DFT (r2SCAN) predicts that FePd7 (Fm-3m, #225) has a μ_0M of 0.60 T and a DOS spin polarization at E_F of -76 %.
r2SCAN+U+rVV10 predicts that CsMnRhCl6 (P312, #149) has a μ_0M of 0.22 T.
r2SCAN+rVV10 gives Cs2NaPuCl6 (I4/m) a μ_0M of 0.19 T.
r2SCAN+rVV10 predicts that Y5Si2Te2 (Cmce, #64) has a μ_0M of 0.092 T and a DOS spin polarization at E_F of -12 %.
DFT (r2SCAN) predicts that Fe2Rh4InGa (P4/mmm) has a μ_0M of 0.92 T and a DOS spin polarization at E_F of -41 %.
r2SCAN+U gives Ba8V7O22 (C2/m, #12) a μ_0M of 0.15 T.
r2SCAN+rVV10 predicts that GdPaTe4 (Imm2, #44) has a μ_0M of 0.53 T and a DOS spin polarization at E_F of 42 %.
r2SCAN+U predicts that Cs2KPuBr5 (Cmc21, #36) has a μ_0M of 0.18 T.